{"formula": "Pd2Si", "sg": "P-62m", "case": "Li on Si's site, the lowest of the inequivalent sites", "xc": "RPBE on r²SCAN geometries", "remark": "not checked against measurements", "solution energy of Li relative to bulk Li and bulk Si [eV]": 0.52}
{"formula": "OH-terminated α-cristobalite SiO2(101) with 4.9 single Si-OH groups per nm²", "case": "band of the symmetric Hf-O stretch of O bonded to C and Hf (mixed with the O-C stretch of CH3 bonded to O; one mode per cell) at the reacting site before the step O-Hf(OMe)3* + H2O → O-Hf(OH)(OMe)2* + MeOH (earlier: Hf(OMe)4 monomer binds at O-H and loses OMe as MeOH), lateral cell size 1.6 nm²", "xc": "rev-vdW-DF2", "remark": "not checked against measurements; less sure, as it couples to atoms that were held", "surface-normal component of the infrared intensity per cell [km/mol]": 22}
{"formula": "rutile GeO2", "case": "Zn_Ge defect, charge +1, spin 3/2, about C2h symmetry, nucleus: O with 3 Ge at 1.89 to 1.90 Å, 2.62 Å from the atom with the most spin, mean of 4 alike", "xc": "PBEsol on HSE06 geometries", "remark": "another electronic state than HSE06's; not a gapped ground state in this method", "isotropic ¹⁷O hyperfine constant A_iso [MHz]": -0.20, "¹⁷O anisotropic hfi parameter (A∥ − a)/2 [MHz]": -2.16, "¹⁷O quadrupole coupling constant [MHz]": 6.98, "Voronoi atomic spin population ρ [electrons]": 0.043}
{"formula": "4H-SiC", "sg": "No. 186", "case": "Mo_i defect, 4H polytype, charge +2, spin 1, about Cs symmetry, nucleus: Si with 4 C at 1.76 to 2.04 Å and 1 Mo at 2.24 Å, 2.24 Å from the atom with the most spin, mean of 2 alike", "xc": "PBEsol on HSE06 geometries", "remark": "the ground state is unsure; the isotropic part lacks core polarization", "²⁹Si isotropic hf coupling (Axx + Ayy + Azz)/3 [MHz]": 5.15, "A_dip(²⁹Si) (A∥ = A_iso + 2A_dip) [MHz]": 1.15}
{"formula": "intermediate of the gas-phase ligand exchange between HfF4 and Al(N(CH3)2)3 giving Hf(N(CH3)2)F3 and Al(N(CH3)2)2F", "case": "in the singlet state, with the new bonds and those yet to be cleaved", "xc": "r²SCAN-D4//ωB97X-D3(BJ)", "remark": "not checked against measurements", "enthalpy minus the summed enthalpies of the isolated reactants, all at 298 K [kJ/mol]": -208.7}
{"formula": "zb-GaN:Be,Ti with Be on 4.17% and Ti on 4.17% of cation sites", "case": "unstressed, disorder represented by a single Ga44Be2Ti2N48 quasirandom cell", "xc": "PBEsol", "remark": "not checked against measurements", "relative energy with respect to the wurtzite phase [meV per formula unit]": 19.2}
{"formula": "reaction Ru(acac)2(CO)2* → Ru(acac)2(CO)* + CO* on Ru(0001) precovered with 5.7 CO per nm²", "case": "1.59 nm² cell, acac: acetylacetonate", "xc": "r²SCAN+rVV10//rev-vdW-DF2", "remark": "the same calculation in rev-vdW-DF2 missed its lab check on clean surfaces' barriers; it binds differently on the clean surface", "coverage-induced shift of the transition-state energy from its clean-surface value, both relative to the gas phase [eV]": 0.17}
{"formula": "InSb (F-43m) with Si on 1.56% of the Sb sites (2.3×10²⁰ cm⁻³)", "case": "periodic array of neutral dopants, at the undoped r2SCAN+rVV10 lattice, no spin-orbit coupling", "xc": "r2SCAN", "remark": "not checked against measurements", "VBM shift upon doping, with host-core alignment [eV]": 0.024, "Bloch character retained by the valence band edge [%]": 99, "proportion of the VBM wavefunction residing on Si [%]": 0.9, "doping-induced conduction band edge shift (aligned at the host cores) [eV]": 0.023, "remaining spectral weight at the bottom of the conduction band [%]": 100, "atom-projected weight of Si at the conduction band edge EC [%]": 0.6}
{"formula": "Ir(111), with a quarter layer of O in fcc hollows (2×2)", "case": "C atom (in CO; bonded to O, and to O of the surface) of reacted dicobalt hexacarbonyl tert-butylacetylene (split into C10H10Co2O4 (on Ir), CO (on Ir and O) and CO2 (with O from the slab, with no bond to the surface)), coverage 0.98 per nm²", "xc": "r²SCAN ΔSCF on r²SCAN+rVV10 geometries", "remark": "not checked against measurements; other products may be lower", "core-level C 1s binding-energy shift (relative to C bonded to O and Co in gaseous CCTBA, a mean over 6 such atoms, after adding the adsorbate-free surface's work function) [eV]": 1.50, "initial-state part of the C 1s shift (relative to C bonded to O and Co in gaseous CCTBA, a mean over 6 such atoms, after adding the adsorbate-free surface's work function) [eV]": 1.51, "final-state (screening) part of the C 1s shift (relative to C bonded to O and Co in gaseous CCTBA, a mean over 6 such atoms, after adding the adsorbate-free surface's work function) [eV]": -0.01}
{"formula": "bare (10-10) face of AlN", "case": "O atom (in C6O5W; bonded to C; 5.1 Å above the adsorbate-free surface's top heavy atom) of reacted W(CO)6 (split into C6O5W (on Al and N) and O (on Al)), adsorbate coverage of 1.08 per nm²", "xc": "PBEsol ΔSCF on r²SCAN+rVV10 geometries", "remark": "its lab check passed, but had no case like this; other products may be lower; less sure, as electrons probably drifted into a level that the hole pulls down", "O 1s core-level binding energy (CLBE, from the surface's pre-adsorption vacuum level, aligned to one measured peak) [eV]": 538.67}
{"formula": "a-InGaZnO (In:Ga:Zn = 3:2:1)", "case": "O atom (bonded to 1 In, 1 Ga and 1 Zn; to 1 In, 1 Ga and 2 Zn without the defect; 3.69 Å from the defect) at an O vacancy holding two H (charge +2; as one H on metal and a hydroxyl; the missing O was bonded to 3 In and 1 Ga; nearest metals In at 2.1 Å, In at 2.2 Å, Ga at 2.4 Å, In at 2.4 Å and Ga at 3.7 Å)", "xc": "LAK on r²SCAN geometries", "remark": "such values missed their lab check; a learned potential made the glass", "¹⁷O quadrupole coupling constant (C_Q) [MHz]": 4.15}
{"formula": "monoclinic HfO2", "sg": "No. 14", "case": "Y_Hf-C_O, energetically preferred configuration in each charge state", "xc": "HSE06", "remark": "the supercell may bias an open shell's anisotropy; not checked against measurements", "formation energy change ΔE_form of the defect in charge state 0 for a -1.5% hydrostatic change in cell volume [meV]": 184, "formation energy change ΔE_form of the defect in charge state 0 for a +1.5% hydrostatic change in cell volume [meV]": -173, "E_form(ε_biax = -2%) − E_form(ε_biax = 0), (001) plane, q = 0 [meV]": 491, "E_form(ε_biax = +2%) − E_form(ε_biax = 0), (001) plane, q = 0 [meV]": -509, "ΔEf (q = 0) at -1% strain under uniaxial stress along [100] [meV]": 111, "ΔEf (q = 0) at +1% strain under uniaxial stress along [100] [meV]": -116}
{"formula": "polar orthorhombic (Pca21) Hf0.5Zr0.5O2", "case": "(101) film at +3% biaxial strain, one quasi-random Hf16Zr16O64 cell, uniform polarization reversal with the polar and spacer layers swapping roles", "xc": "HSE06 on r²SCAN+rVV10 geometries", "remark": "the band's highest image may be no saddle; another path to the same state is lower", "computed bandgap energy (at the transition state) [eV]": 6.22}
{"formula": "zinc-blende InP", "sg": "No. 216", "case": "In_i defect, total spin moment of 0 μB in the +3 charge state and 1 μB in the +2 charge state", "xc": "HSE06 + one-dimensional multiphonon theory", "remark": "other routes probably dominate; such values missed their lab check badly, and real capture can be far faster", "direct NMP electron capture cross section, 300 K, charge state +3 [cm²]": 4.4e-20, "direct NMP electron capture cross section, 150 K, charge state +3 [cm²]": 3.1e-21, "direct NMP electron capture cross section, 450 K, charge state +3 [cm²]": 4.1e-19, "electron capture coefficient Cn at 300 K by direct multiphonon capture, initial charge state +3 [cm³/s]": 1.8e-12, "activation energy of the electron capture cross-section near 300 K, charge state +3 [eV]": 0.13}
{"formula": "θ-Al2O3", "sg": "C2/m", "case": "Mg on Al's site next to a vacancy of O, in its lowest form at each charge", "xc": "r2SCAN", "remark": "not checked against measurements", "relaxation volume for q = -1, EF at the VBM [Å3]": 2.6, "relaxation volume for q = -1, EF at the CBM [Å3]": -4.6, "linear strain dependence of the formation energy under in-plane biaxial tension on (001), defect charge -1, Fermi level pinned at the valence band edge [meV/%]": -30, "strain coefficient of the formation energy for uniaxial stress along [100], tension positive, charge state q = -1, EF = VBM [meV/%]": -25}
{"formula": "SiMe3(NMe2) adsorbed on Si(100)-(2×1), with one Br on each dimer atom", "case": "0.85 intact molecules per nm²", "xc": "r²SCAN+rVV10", "remark": "not checked against measurements", "adsorption energy, defined as E(adsorbate/surface) − E(surface) − E(free adsorbate) [eV]": -0.55}
{"formula": "cleavage of the Si–O bond by H3PO4 in water for the SiF3-OSi(OH)3 cluster model of SiO2", "case": "explicit solvation by 2 further H2O, 1 mol dm⁻³ etchant, by an associative mechanism", "xc": "PBE0-D3(BJ)/SMD//B3LYP-D4", "remark": "this method missed its lab check; the vibrations don't confirm a saddle", "Gibbs free energy of the fourth transition state (Si-O bond cleavage) relative to the separated reactants at 25 °C [kJ/mol]": 45.9}
{"formula": "[Sn(H3SiO4)2(H2O)2] in aqueous solution", "case": "seesaw, singlet, ligand bound by 2 O, protonated at O ×6; ligand, in any protonation state: silicate", "xc": "B3LYP-D4/C-PCM with 12 explicit outer waters", "mean Sn–O_ligand bond distance [Å]": 2.120, "mean Sn–O(H2O) bond length [Å]": 2.599, "number of solute–H···OH₂ hydrogen bonds to the outer waters": 7, "number of hydrogen bonds donated to the solute by outer-shell water molecules": 5}
{"formula": "SiCl4* → SiCl3* + Cl* on F-precovered, Si-terminated NbSi2(10-12) (16.3 F/nm²)", "case": "simulation cell of 1.53 nm² in the surface plane", "xc": "harmonic transition-state theory on r²SCAN+rVV10//rev-vdW-DF2", "remark": "the same calculation in rev-vdW-DF2 missed its lab check on clean surfaces' barriers; the surface itself rearranges; the layer rearranges into a lower form than its reference; the layer has a lower arrangement that the search missed; the barrier may be too high, as the path starts above the reactants' lowest state; counts from the reactant's rearranged layer; the top may be too high, as its layer is in a higher form than the reactant's; may include a further rebuilding of the surface; may be too fast, as any rise to the separated fragments isn't counted", "log10 of the rate constant of the forward reaction in s⁻¹ at 200 °C": -26.0, "log10 of the rate constant of the forward reaction in s⁻¹ at 300 °C": -19.5, "log10 of the rate constant of the forward reaction in s⁻¹ at 400 °C": -14.9}
{"formula": "Ga2O3 in the amorphous state", "case": "O atom (neighbours Ga at 1.81 Å (which has 4 O), Ga at 1.83 Å (4 O), Ga at 1.90 Å (3 O); 3.01 Å from the defect) at an O vacancy with one H 2.6 Å away (charge -1; as H on metal; the missing O was bonded to 4 Ga; the metals nearest to the vacant site are Ga at 1.5 Å, Ga at 1.8 Å, Ga at 2.3 Å, Ga at 2.3 Å and Ga at 3.3 Å)", "xc": "r2SCAN", "remark": "such values missed their lab check; a learned potential made the glass; metals trap two of the electrons", "¹⁷O quadrupole coupling constant (C_Q) [MHz]": 5.73, "EFG asymmetry parameter η": 0.19}
{"formula": "interstitial H near the interfaces of HfO2 on an interfacial SiO2 layer on Si(001)", "case": "1.3 Å into the amorphous HfO2 from interface 3, the second SiO2/HfO2 interface, bound to 1 oxygen atoms in charge +1, to 2 hafnium atoms in charge -1", "xc": "HISS", "remark": "one site in one model; shallow levels aren't counted; includes a wider rearrangement of the stack", "thermodynamically stable charge state with the Fermi level at the Si valence band maximum [e]": 1, "q(EF = EC), Si [e]": -1}
{"formula": "S segregant at the Σ11 (113)[1-10] STGB in fcc Au", "case": "on the Au site under the strongest compression, 1 solute/0.71 nm²", "xc": "r2SCAN", "remark": "this method missed its lab check", "solute segregation energy, referenced to a substitutional site in bulk Au (negative values favour segregation) [eV]": 0.04}
{"formula": "a-InGaZnO (In:Ga:Zn = 1:1:4)", "case": "Zn atom (bonded to 4 O; 2.49 Å from the defect) at an O vacancy holding two H (charge +2; as one H on metal and a hydroxyl; the missing O was bonded to 2 In and 2 Zn; nearest metals In at 1.9 Å, Zn at 2.1 Å, Zn at 2.2 Å, Ga at 3.1 Å and In at 3.2 Å)", "xc": "r2SCAN", "remark": "not checked against measurements; a learned potential made the glass; without the cell's charged background, about 0.2 eV higher per unit of positive charge; with the core hole its sign may differ", "initial-state ΔBE(Zn 1s) vs. the Zn mean in the defect-free film [eV]": 0.39, "initial-state chemical shift of the Zn 1s XPS binding energy from the same atom's defect-free value [eV]": 0.52}
{"formula": "a-InGaZnO (In:Ga:Zn = 5:1:6)", "case": "O atom (bonded to 2 In and 2 Zn; 3.42 Å from the defect) at an O vacancy with one H 3.3 Å away (charge -1; as H on metal; the missing O was bonded to 2 In and 2 Zn; the metals nearest to the vacant site are In at 1.6 Å, Zn at 1.8 Å, Zn at 2.0 Å, Zn at 2.3 Å and Zn at 3.6 Å)", "xc": "r2SCAN", "remark": "such values missed their lab check; a learned potential made the glass; it may ionize in a larger cell; metals trap two of the electrons, and in HSE06 such forms are almost never as stable as charge +1", "¹⁷O quadrupole coupling constant (C_Q) [MHz]": 1.14, "EFG asymmetry parameter η": 0.78}
{"formula": "the aqueous cleavage of the Si-N bond of Si(CH3)3-NHSiH3 (a cluster model of SiCN) by H3PO4 with H3O⁺", "case": "3 further explicit waters, etchant at 1 mol/L, its parts already together, direct path with no adduct", "xc": "ωB97M-V/C-PCM//B3LYP-D4", "remark": "this method missed its lab check; the change with temperature is unreliable; ωB97M-V's Si-N barriers are far below those from measured etch rates", "log10 k (Eyring, per bond, k in s⁻¹, 80 °C, 1 M preassociated etchant)": 7.4, "log10 k (Eyring, per bond, k in s⁻¹, 160 °C, 1 M preassociated etchant)": 6.6}
{"formula": "monoclinic ZrO2", "sg": "P21/c", "case": "Mg on Zr's site next to Ti on Zr's site, charge -2", "xc": "r2SCAN", "remark": "such values missed their lab check", "initial-state O 1s core-level shift (CLS, binding-energy scale) from pristine bulk for one atom in the shell 4.1 Å from the defect center, higher in value of the shell's 2 site classes [eV]": -0.44}
{"formula": "an intermediate of the gas-phase ligand exchange CoCl2 + Al(C2H5)3 → Co(C2H5)Cl + Al(C2H5)2Cl", "case": "quartet, with both the old and the new bonds", "xc": "PBE0-D3(BJ)//ωB97X-D3(BJ)", "remark": "not checked against measurements", "enthalpy minus the summed enthalpies of the isolated reactants, all at 298 K [kJ/mol]": -144.4}
{"formula": "tetragonal (P42/nmc) ZrO2 doped with Mg on 3.12% of the cation sites, with compensating vacancies on 1.56% and uncompensated vacancies on 3.12% of the O sites", "case": "unstressed, disorder represented by a single Zr31MgO61 quasirandom cell", "xc": "r²SCAN+rVV10", "remark": "not checked against measurements", "Hill-averaged bulk modulus [GPa]": 184, "Hill shear modulus, GH [GPa]": 65}
{"formula": "Σ5 (310)[001] symmetric tilt grain boundary in bcc Mo", "case": "tension normal to the boundary at 0 K, lateral lattice fixed, 52-site bicrystal, minimum width 5.2 Å, boundary spacing 13 Å, 520 eV cutoff", "xc": "PBEsol", "remark": "not checked against measurements; usually a few % past an instability", "ideal tensile strength σ_max (peak normal stress) [GPa]": 31.3}
{"formula": "MgO", "sg": "No. 225", "case": "Ti_Mg-B_Mg, charge -1, Cs symmetry, local vibrational mode: the only one, mainly a stretch of O-B", "xc": "PBEsol at r²SCAN's lattice", "remark": "its lab check passed, but had no case like this", "harmonic frequency [1/cm]": 1014}
{"formula": "a single Ir adatom at a B step (with a triangular microfacet) of Mg(0001)", "xc": "r²SCAN+rVV10", "remark": "this method missed its lab check on metal adatoms; the adatom is metastable, as it's lower once it enters or rearranges the surface", "atomic adsorption energy at the ascending step edge, relative to the free atom (negative if bound) [eV]": -6.630}
{"formula": "7.6×10²⁰ cm⁻³ Zn-doped SiC (polytype 3C, F-43m, C-site dopant fraction 1.56%)", "case": "neutral dopants in a periodic supercell, undoped r2SCAN lattice parameters, without SOC", "xc": "r2SCAN", "remark": "not checked against measurements", "computed ⟨EIB⟩ − EV of the lowest majority-spin gap impurity band [eV]": 1.05, "computed lower band edge of the lowest impurity band in the majority-spin channel inside the gap, above the valence-band top [eV]": 0.90, "computed top of the lowest majority-spin impurity-derived gap band above Ev [eV]": 1.50, "occupancy of the lowest majority-spin impurity band in the band gap [%]": 100, "localization on Zn of the lowest majority-spin impurity band in the gap [%]": 28, "Zn-neighbor share of the lowest majority-spin in-gap impurity band [%]": 29}